At the PBEsol ΔSCF on r2SCAN+rVV10 geometries level, a surface Cu atom (bonded to 9 Cu, and to In of the adsorbate; level with the adsorbate-free surface's top heavy atom; one of 3 alike) beside the adsorbed product of the step InMe3 → InMe2* + Me* on bare Cu(111) surface (coverage = 1.14/nm2) (remark: its lab check passed, but had no case like this; the product may have lower forms) shows a core-level Cu 2p3/2 binding energy (from the Fermi level, calibrated to one measured line) of 932.74 eV and a core-level Cu 2p3/2 binding-energy shift (relative to the substrate's own line) of -0.07 eV. At the PBEsol ΔSCF on r2SCAN+rVV10 geometries level, a surface Cu atom (bonded to O, and to Cl of the adsorbate; 0.7 Å below the adsorbate-free surface's top heavy atom) beside reacted SiH2Cl2 (split into ClH2Si (on Cu and O) and Cl (on Cu)) on Cu2O(111) (clean surface) (coverage = 0.81/nm2) (remark: its lab check passed, but had no case like this; another termination may be more stable; the surface is metastable, as it has a lower form; includes a rearrangement of the slab; its calibration, in a metal, may not carry over; other products may be lower; less sure for a transition metal in a compound) shows a core-level Cu 2p3/2 binding energy (from the vacuum level of the adsorbate-free surface, calibrated to one measured line) of 937.72 eV. At the r2SCAN ΔSCF on r2SCAN+rVV10 geometries level, a Cu atom (in C5H7CuO2; bonded to O, and to 3 Al of the surface) of the adsorbed product of the step Cu(acac)2 → Cu(acac)* + acac* on bare Al(111) surface (coverage = 0.91/nm2) (remark: its lab check passed, but had no case like this; its calibration, in a metal, may not carry over; the product may have lower forms; less sure for a transition metal in a compound) shows a core-level Cu 2p3/2 binding energy (from the Fermi level, calibrated to one measured line) of 933.02 eV.